Calculated properties

HSE06 gives Fr4K2ICl5 (P-3m1) (at 4 GPa) an electron effective mass m* of 0.39 mₑ.
MACE-MPA-0 (machine-learned potential) predicts that PtPd2Cu9 (I4/mmm) (I4/mmm order with 67% unlike pairs) has a vt (polycrystal) of 2.340 km/s and an elastic-constant Debye temperature TD of 332.6 K.
r²SCAN predicts that MgTiCdGa (Pmmm) has a bulk modulus K of 87 GPa.
vdW-DF3-opt2 predicts that Cs2YScSe4 (P-3m1) has an electron effective mass m* of 0.61 mₑ.
r²SCAN predicts that TaTiCo3Cu (R3m) (remark: doubtful: the cells may be in different spin or electronic states, so their differences needn't come from the stated change) has a formation energy of -0.04 eV per atom.
GGA-PBEsol predicts that Ru3Sn4 (R-3m) has a density of 10.14 g cm⁻³, a mean nearest-neighbour distance of 2.719 Å, an a of 4.513 Å and a mean distance d_avg of the 8 nearest atoms from the Ru site of 2.762 Å.
HSE06 gives CuInSe2 (R-3m) (+1.5% biaxial strain in the (0001) plane) a N(E) within ~0.2 eV of EF of 0.234 states/eV per atom, an average vF of 3.713 10⁵ m/s, an E_strained − E_unstrained of 3.589 meV per atom and an average in-plane stress (tensile positive) of 1.890 GPa.
r²SCAN predicts that CsCr5Se8 (C2/m) (at 1 GPa) has a longest Cr bond length in the first coordination shell of 2.653 Å and a volume strain εV of -1.864 %.
GGA-PBEsol predicts that KScHfTiO6 (F-43m) (remark: doubtful) has a mh* (harmonic average over directions) of 1.061 mₑ.
LDA predicts that CdInBiTe (R3m) has a volume of 34.5 A^3/atom.
optB86b-vdW gives PdAuCu2In8 (I4/mmm) (remark: doubtful: it includes the strain energy of another functional's geometry) a formation energy of -0.14 eV per atom.
HSE06 predicts that Hf2MnCo3 (R-3m) (-1.5% biaxial strain in the (0001) plane, other dimensions held) has a N(E) within ~0.2 eV of EF of 0.416 states/eV per atom, a spin polarization near EF of -10.19 % and a largest local spin magnetic moment μ_spin of 3.144 Bohr magnetons.
CAM-B3LYP gives Cs2TlI3 (Immm) a computed minimum direct band gap of 6.909 eV.
HSE06 predicts that CaLaN (P4/nmm) has a computed energy gap of 0.00 eV.
GGA-PBEsol predicts that BiSbO4 (I4_1/amd) has a computed minimum direct band gap of 2.217 eV.
rev-vdW-DF2 predicts that LiO2F (P42/ncm) has a density of 1.799 g cm⁻³, a mean nearest-neighbour distance of 1.632 Å, an a of 4.922 Å and a mean distance d_avg of the 2 nearest atoms from the F site of 1.535 Å.
PET-MAD-S 1.6 (machine-learned potential) gives Mg3Cd4Se7 (R3m) a polycrystalline shear modulus in the Voigt-Reuss-Hill approximation of 16.34 GPa, a Hill-averaged Young's modulus of 44.06 GPa, an elastic modulus C11 of 74.56 GPa, an elastic modulus C12 of 37.46 GPa, an elastic modulus C13 of 32.42 GPa and an elastic modulus C33 of 80.71 GPa.
PET-OMat-S (machine-learned potential) predicts that KScTe4 (P4/nbm) has a bulk modulus K of 28 GPa.
BLYP gives Ta2V3Rh (R-3m) a N(E) within ~0.2 eV of EF of 1.181 states/eV per atom.
GGA-PBEsol gives BaCuSeF (P4/nmm) a static dielectric constant ε0 of 13.8.
GGA-PBEsol predicts that FeRh4AuGa2 (P4/mmm) (-3% biaxial strain in the (001) plane) has a magnetization M of 0.50 Bohr magnetons per atom.
Experiment gives InAs (F-43m) a formation enthalpy of -58.6 kJ/mol (298 K). SCAN+rVV10 predicts that wurtzite InAs (P63mc) has a formation energy of -0.29 eV per atom.
r²SCAN predicts that NaZn4As3 (R-3m) has a computed minimum direct band gap of 0.477 eV.
revM11 gives CaRhO6Br (P312) (on the lattice of SrRhO6Br) a computed energy gap of 7.18 eV.